Simulation summary

When the aqueous equilibrium [Sr(H2O)9]²⁺ + C2H4O7P2⁴⁻ ⇌ [Sr(C2H4O7P2)(H2O)5]²⁻ + 4 H2O (ligand, in any protonation state: 1-hydroxyethane-1,1-diphosphonate) is calculated with r2SCAN-D4/SMD//B3LYP-D4 with 12 explicit outer waters (remark: the same calculation in ωB97M-V/SMD missed its lab check; the method's mean absolute error on like measurements is 1.9 log units), the log10 of the stability constant at 25 °C is 10.2.

We ran r2SCAN-D4/SMD//B3LYP-D4 with 12 explicit outer waters on [Co(H2O)6]²⁺ + C6H5N3 ⇌ [Co(C6H5N3)(H2O)5]²⁺ + H2O in water (ligand, in any protonation state: benzotriazole) (remark: the same calculation in ωB97M-V/SMD missed its lab check; the method's mean absolute error on like measurements is 1.9 log units) and found that its log10 of the stability constant at 25 °C is 1.1.

When the aqueous equilibrium [TeF4(H2O)] + F⁻ ⇌ [TeF5]⁻ + H2O is calculated with ωB97M-V/SMD//B3LYP-D4 with no outer waters (remark: this method missed its lab check; the method's mean absolute error on like measurements is 8.1 log units), the log10 of the stability constant at 25 °C is 20.5 and the standard Gibbs energy of reaction (ΔrG°) at 25 °C is -116.7 kJ/mol.

When the aqueous equilibrium [Co(H2O)6]²⁺ + CH3O3S⁻ ⇌ [Co(CH3O3S)(H2O)5]⁺ + H2O (ligand, in any protonation state: methanesulfonate) is calculated with ωB97M-V/SMD//B3LYP-D4 with 12 explicit outer waters (remark: this method missed its lab check; the method's mean absolute error on like measurements is 1.8 log units), the log10 of the stability constant at 25 °C is 3.0 and the standard Gibbs energy of reaction (ΔrG°) at 25 °C is -16.8 kJ/mol.

We ran PBE0-D3(BJ)/SMD//B3LYP-D4 with no outer waters on the solution-phase equilibrium C4H4O5²⁻ + [Zn(H2O)6]²⁺ ⇌ [Zn(C4H4O5)(H2O)5]⁰ + H2O (solvent: water) (ligand, in any protonation state: L-malate) (remark: the same calculation in ωB97M-V/SMD missed its lab check; the method's mean absolute error on like measurements is 8.8 log units) and found that its log10 of the stability constant at 25 °C is 11.3.

When the aqueous-phase ligand exchange equilibrium [Fe(H2O)6]³⁺ + CH5N ⇄ [Fe(CH5N)(H2O)5]³⁺ + H2O (ligand, in any protonation state: methylamine) is calculated with ωB97M-V/SMD//B3LYP-D4 with 12 explicit outer waters (remark: this method missed its lab check; the method's mean absolute error on like measurements is 1.8 log units), the log10 of the stability constant at 25 °C is 2.6 and the standard Gibbs energy of reaction (ΔrG°) at 25 °C is -14.8 kJ/mol.

When the aqueous equilibrium [Cu(H2O)4]⁺ + C2O4²⁻ ⇌ [Cu(C2O4)(H2O)]⁻ + 3 H2O (ligand, in any protonation state: oxalate) is calculated with ωB97M-V/SMD//B3LYP-D4 with 12 explicit outer waters plus a DLPNO-CCSD(T) correction found without them (remark: the same calculation in ωB97M-V/SMD missed its lab check; the method's mean absolute error on like measurements is 2.3 log units), the log10 of the stability constant at 25 °C is 5.7.

We ran ωB97M-V/C-PCM//B3LYP-D4 with no outer waters on the aqueous complexation of [Al(H2O)6]³⁺ with the dianion C7H4O3²⁻ yielding [Al(C7H4O3)(H2O)4]⁺ plus 2 H2O (ligand, in any protonation state: salicylate) (remark: the same calculation in ωB97M-V/SMD missed its lab check) and found that its log10 of the stability constant at 25 °C is 48.1.

We ran ωB97M-V/SMD//B3LYP-D4 with 12 explicit outer waters on the aqueous equilibrium [Al(H2O)6]³⁺ + C4H2O4²⁻ ⇌ [Al(C4H2O4)(H2O)4]⁺ + 2 H2O (ligand, in any protonation state: maleate) (remark: this method missed its lab check; the method's mean absolute error on like measurements is 1.8 log units) and found that its log10 of the stability constant at 25 °C is 6.9 and its standard Gibbs energy of reaction (ΔrG°) at 25 °C is -39.6 kJ/mol.

When the conversion of aqueous [Cu(H2O)6]²⁺ to [Cu(C6H4NO2)(H2O)4]⁺ with uptake of one C6H4NO2⁻ and loss of 2 H2O (ligand, in any protonation state: picolinate) is calculated with ωB97M-V/SMD//B3LYP-D4 with no outer waters (remark: this method missed its lab check; the method's mean absolute error on like measurements is 8.1 log units), the log10 of the stability constant at 25 °C is 16.8 and the standard Gibbs energy of reaction (ΔrG°) at 25 °C is -95.9 kJ/mol.

We ran ωB97M-V/SMD//B3LYP-D4 with 12 explicit outer waters plus a DLPNO-CCSD(T) correction found without them on [Pd(NH3)2(H2O)2]²⁺ + NH3 ⇌ [Pd(NH3)3(H2O)]²⁺ + H2O in water (remark: the same calculation in ωB97M-V/SMD missed its lab check; the method's mean absolute error on like measurements is 2.3 log units) and found that its log10 of the stability constant at 25 °C is 10.6.

We ran ωB97M-V/SMD//B3LYP-D4 with 12 explicit outer waters on the aqueous equilibrium [Zn(H2O)6]²⁺ + NH2OH ⇌ [Zn(NH2OH)(H2O)5]²⁺ + H2O (ligand, in any protonation state: hydroxylamine) (remark: this method missed its lab check; the method's mean absolute error on like measurements is 1.8 log units) and found that its log10 of the stability constant at 25 °C is 1.6 and its standard Gibbs energy of reaction (ΔrG°) at 25 °C is -8.9 kJ/mol.